With PBEsol, we obtain for a neutral P-on-Ga antisite (site 1 of 4) in GaAlP2 [C2] (32-atom cell, from the pure elements) a ΔE$_f$ of 2.51 eV.
With HSE06, we obtain for the P$_\text{S}$ defect (site 2 of 2) in AlY$_4$S$_3$ [Cmmm] (1 out of 12) an electronic density of states near the Fermi level (within about 0.4 eV) of 0.270 states/eV per atom.
With PET-MAD-S 1.6 (machine-learned potential), we obtain for the Sn$_\text{Pt}^{0}$ defect (site 2 of 3) in SnGa$_3$Pt$_4$Ba$_2$ [P$\bar{4}$m2] (30-atom supercell, referenced to the pure elements) a ΔE$_f$ of 1.33 eV.
With BEEF-vdW, we obtain for S substituting for P in BaSrPd2P2 [P-3m1] (1 in 8) (remark: doubtful: it includes the strain energy of another functional's geometry) an energy of substitution of -1.05 eV.
With PET-OMAD-S (machine-learned potential), we obtain for AgCd2GaS4 [I-42m] a lowest ω$_{opt}$(Γ) (< 0 if imaginary) of 47.04 1/cm.
With PBEsol, we obtain for CoFeSi [P$\bar{6}$2m] a computed energy gap of 0.00 eV.
Calculations on Cu$_2$C$_2$N$_2$TeS [Pm] with MACE-MPA-0 (machine-learned potential) yield an average volume per atom of 20.9 Å^3/atom.
With PBEsol, we obtain for Al$_8$W$_5$Mo [Cmmm] an electronic density of states near the Fermi level (within about 0.4 eV) of 0.687 states/eV per atom.
With r2SCAN, we obtain for IrV$_2$Ti [Ama2] an average volume per atom of 14.1 Å^3/atom.
Calculations on VNbCdO$_6$ [Amm2] with PET-OMAD-S+D3(BJ) (machine-learned potential) yield an arithmetic mean of the Voigt and Reuss shear moduli of 10.94 GPa, a Young's modulus (Voigt–Reuss–Hill average) of 31.05 GPa, a maximum zone-centre vibrational frequency of the computational cell of 1050 1/cm, a Poisson's ratio ν$_H$ in the Hill approximation of 0.420, a polycrystalline longitudinal sound velocity of 4.688 km/s and a transverse elastic wave velocity in the polycrystal of 1.745 km/s.
Calculations on a (010) film of Y$_3$Si (thickness ~14 Å, La replacing the outermost Y atoms) with r2SCAN yield an electronic density of states near the Fermi level (within about 0.2 eV) of 1.139 states/eV per atom.
Calculations on the V$_\text{Pt}^{0}$ defect (site 3 of 4) in Sn$_2$InPt$_9$ [P4/mmm] (periodic cell with 24 atoms) with r2SCAN yield a mean radial shift ⟨Δr⟩ of the defect's first neighbours (negative if inward) of -0.026 angstrom and a maximum host-atom displacement of 0.047 angstrom.
Calculations on TiRhPtAu [I-4m2] with r2SCAN yield a lattice parameter a of 3.995 angstrom, a unit-cell edge length c of 7.649 angstrom, a D$_{calc}$ of 14.77 g/cm3, a mean distance to the closest neighbouring atom of 2.765 angstrom and a min. internuclear distance of 2.765 angstrom.
Calculations on a (110)-oriented surface of ZnAu$_2$Hf [Fm$\bar{3}$m] (d$_{slab}$ = 9.2 Å) with OFR2 yield an electronic density of states near the Fermi level (within about 0.2 eV) of 0.574 states/eV per atom.
With r2SCAN, we obtain for Hg$_3$STe$_2$ [Cm] an average volume per atom of 32.2 Å^3/atom.
With r2SCAN, we obtain for a (0001)-oriented surface of CuAg$_4$S$_2$ [R$\bar{3}$m] (d$_{slab}$ = 14.2 Å) a WF of 4.58 eV.
With r2SCAN+D3(BJ), we obtain for a (110)-oriented surface of ZnCu$_2$Zr [Fm$\bar{3}$m] (d$_{slab}$ = 10.8 Å) a WF of 4.01 eV.
Calculations on a neutral P-on-Ru antisite in EuRu2P2 [I4/mmm] (25-atom cell) with PBEsol yield an electronic density of states near the Fermi level (within about 0.4 eV) of 1.300 states/eV per atom, a spin polarization near E$_F$ of 69.01 %, a total spin magnetic moment of the cell of 33.71 μB and a largest single-site spin moment (m$_{max}$) of 6.648 μB.
Calculations on zinc-blende boron arsenide with GW (G₀W₀@PBE) yield a computed energy gap of 1.79 eV. Experimentally, BAs (F-43m) has a band gap of 1.81 eV (cubic).
With evGW0@r2SCAN, we obtain for Cu$_2$C$_2$N$_2$SeS [Pm] a computed energy gap of 3.18 eV.
Calculations on Sr2NiSi3 [P-62m] with r2SCAN yield an average volume per atom of 22.0 Å^3/atom.
Calculations on Ni$_4$Co$_3$Fe$_8$Mn [P4mm] with PET-OMat-S (machine-learned potential) yield an arithmetic mean of the Voigt and Reuss shear moduli of 67.92 GPa, a Young's modulus (Voigt–Reuss–Hill average) of 174.2 GPa, a c$_{11}$ of 263.4 GPa, a c$_{12}$ of 16.12 GPa, a c$_{13}$ of 110.8 GPa and a c$_{33}$ of 204.6 GPa.
Calculations on the Ga$_\text{Au}$ defect (14-fold site) in Au$_4$ScCa$_3$ [P4/mmm] (1 out of 16) with HSE06 (remark: doubtful) yield an energy of substitution of 0.65 eV.
With PET-OMat-S (machine-learned potential), we obtain for Co25Pb2 [I4/mmm] (middle pair) a pair interaction energy (negative = attractive) of -0.437 eV.